Computed values

Compound & Case & Method & Remark & Energy to dissolve bixbyite Y$_{2}$O$_{3}$ in the host and precipitate monoclinic HfO$_{2}$ [eV per Y] \\
\hline
unsupported 6-cation-layer Hf$_{0.5}$Zr$_{0.5}$O$_{2}$ (001) slab cleaved from the antipolar Pbca phase & indices on the 10.0×5.2×5.1 Å cell, Hf/Zr in alternate planes, no passivation, 2 Y_Hf and 1 V_O per 53 Å² supercell, dopants directly beneath the surface cation layer & one-shot HSE06 on r²SCAN+rVV10 orbitals and geometries & not checked against measurements; includes a lasting rearrangement of the host & -0.277 \\